Calculated properties

Task: estimate the PBEsol result for the Rb2TeBr6 (101) surface (I4/m) (12.4 Å film).
Answer: surface energy 0.1 J/m²

Q: What does HISS give for a (100)-oriented film of Mo4W4Nb3 (about 14 Å thick (on the ordered crystal's own axes), with Co for the outermost W)?
A: The calculated energy gap is 0.0 eV.

Q: What does r2SCAN give for ordered In0.1Ga0.1Al0.8P0.8Sb0.2 (C2)?
A: The mean interatomic distance between indium and its 4 nearest neighbouring atoms is 2.628 Å and the mean interatomic distance between gallium and its 4 nearest neighbouring atoms is 2.485 Å.

Task: estimate the MS-PBEl result for Ag2YBa (P4/mmm).
Answer: calculated energy gap 0.0 eV

Task: estimate the PBEsol result for Al16Co7Ti6 (Fm-3m).
Answer: average DOS within approximately ±0.4 eV of the Fermi level 0.744 states/eV per atom

Q: What does PBEsol give for titanium replacing indium (next to 3 As and 1 Sb) in ordered InAs0.875Sb0.125 (P-4m2) (1 in 16)?
A: The net magnetic moment of the simulation cell (spin only) is 0.926 μ_B and the maximum local spin moment is 0.687 μ_B.

Q: What does LDA give for the (110) surface of ScHfP2 (I41/amd) (5.5 Å film) (remark: doubtful: it includes the strain energy of another functional's geometry)?
A: The surface energy is 2.0 J/m².

Task: estimate the PET-MAD-S 1.6 (machine-learned potential) result for the Zn2IrY3Mg3 (10-10) surface (P-62m) (6.2 Å film).
Answer: surface energy 1.2 J/m²

Task: estimate the optB86b-vdW result for BiLa2O5 (P1).
Answer: calculated largest spacing between adjacent energy levels near the Fermi level 1.095 eV and calculated electronic gap between occupied and empty levels 1.095 eV

Q: What does r2SCAN give for AgAlO2 (I-42d)?
A: The calculated direct gap E_g,dir is 1.431 eV.

Task: estimate the HSE06 result for the In2Sc6N (111) surface (Fm-3m) (20.6 Å film).
Answer: work function φ 3.9 eV

Task: estimate the HSE06 result for a sheet of MgBi2Te4.
Answer: calculated largest spacing between adjacent energy levels near the Fermi level 1.585 eV and calculated electronic gap between occupied and empty levels 1.585 eV